{"formula": "monoclinic Ti3Fe5RuSi2Ge", "sg": "Cm", "xc": "LDA", "remark": "doubtful: it includes the strain energy of another functional's geometry", "energy of mixing from Ti3Fe5RuSi3 and Ti3Fe5RuGe3 in the Imm2 structure [meV/atom]": -0.268}